r²SCAN+rVV10, for the best-conducting or the mean polarisation run on K2HfTe2Cl (No. 164) (remark: above a zero of ε1 at 1.24 eV that is too damped to count) finished: ħω_p of the lowest plasmon (most conductive polarisation or polarisation average) = 10.03 eV